Calculated properties

PBEsol ΔSCF on r2SCAN+rVV10 geometries predicts that a surface Hf atom (bonded to 6 O, and to N of the adsorbate; 2.0 Å below the adsorbate-free surface's top heavy atom) beside intact adsorbed aniline on hydroxylated monoclinic (-111) HfO2 with surface densities of 2.3 × 10¹⁴ cm⁻² terminal OH, 2.3 × 10¹⁴ cm⁻² bridging OH and 2.3 × 10¹⁴ cm⁻² H2O (θ = 0.76 nm⁻²) (remark: its lab check passed, but had no case like this; its calibration, in a metal, may not carry over; less sure for a transition metal in a compound) has a core-level Hf 4f7/2 binding energy (from the vacuum level of the adsorbate-free surface, calibrated to one measured line) of 20.67 eV.